First-principles data

Within HSE06+D3(BJ), indium replacing molybdenum (In_Mo) (site 1 of 2) in Mo3TaSe6Te2 (P-6m2) (1 in 12) (remark: doubtful: the cells may differ in a second way, such as a distortion that only some of them made, so their differences needn't come from the stated change) is found to have a density of states N(E) averaged over approximately EF ± 0.4 eV of 0.334 states/eV per atom.

Within r2SCAN+rVV10, arsenic replacing tellurium (As_Te) in CuLaCaSe2Te (Cmcm) (1 in 6) (remark: doubtful: the moment doesn't fit the electron count, so bands are partly filled on this k-mesh) is found to have a calculated max. energy gap near EF of 1.078 eV and a calculated occupied-unoccupied gap of 0.000 eV.